With LAK on r²SCAN geometries, we obtain for an H atom (neighbours Ga at 1.56 Å (which has 3 O); nearest O at 2.35 and 2.59 Å) at interstitial H (charge -1; as H on metal; nearest metals Ga at 1.6 Å, Ga at 2.6 Å, Ga at 2.7 Å, Ga at 2.8 Å and Zn at 2.9 Å) in amorphous Ga-Zn oxide (Ga:Zn = 5:1) (remark: such values missed their lab check, which had only other elements; a learned potential made the glass; usually not the lowest form at this charge) a quadrupole coupling C_Q of ²H of 0.074 MHz and a field-gradient asymmetry η of 0.06.